{"compound": "MFM capacitor at V = 0 (film: Pca21 Hf0.5Zr0.5O2 (001), both electrodes: IrO2 (100) with O termination)", "system": "8 cation planes thick, ordered alloy, rutile IrO2 strained to fit the film, abrupt single-domain model, polarization counted from cubic fluorite, with 1/2 O removed and 1/2 F added for each outermost cation at its top interface, polarized toward the top interface, at the interface that the polarization points away from", "method": "r2SCAN+rVV10", "remark": "not checked against measurements; an electrode reconstructed; the film became distorted at an interface; the film reconstructed here", "number of contacts per unit area between film Hf and electrode Ir atoms [per nm²]": 6.3, "shortest contact distance between film Hf and electrode Ir atoms [Å]": 3.05, "mean interfacial bond length between film Hf and electrode Ir [Å]": 3.23}